Calculated properties

Crystal & Space group & Method & ρ [g/cc] & Mean nearest-neighbour (NN) spacing [angstrom] & Length of lattice vector a [angstrom] & b-axis lattice constant [angstrom] & c-axis lattice parameter [angstrom] & Mean bond length at the Hf site for 5-fold coordination [angstrom] \\
\hline
HfSiZrTiO8 & Pmm2 & GGA-PBE & 3.668 & 1.847 & 3.857 & 6.079 & 9.147 & 2.012 \\